DFT results

## BaBiO(BO3) in Pnma, (100) surface
r²SCAN results
surface energy: 0.42 J/m^2

## orthorhombic TiGdO<sub>3</sub> in Pnma, no. 62, (301) surface plane
r²SCAN+rVV10 results
surface energy: 1.73 J/m^2

## tetragonal Bi<sub>2</sub>GaIn in P-4m2, no. 115, (102) surface plane
PBEsol results
surface energy: 0.36 J/m^2

## orthorhombic V<sub>4</sub>YGd<sub>3</sub>O<sub>16</sub> in C222, no. 21, (021) surface plane
r²SCAN+U results
surface energy: 0.78 J/m^2

## CuCrSnS4 in P4122, (001) surface
r²SCAN results
remark: may be polar
surface energy: 0.68 J/m^2

## AgCuInGaTe4 in I-4, (102) surface
r²SCAN+rVV10 results
surface energy: 0.47 J/m^2

## monoclinic V<sub>3</sub>Sr<sub>2</sub>O<sub>9</sub> in Cc, no. 9, (110) surface plane
r²SCAN results
surface energy: 0.77 J/m^2

## orthorhombic Zn<sub>2</sub>MgN<sub>2</sub> in Ibca, no. 73, (101) surface plane
r²SCAN results
surface energy: 1.31 J/m^2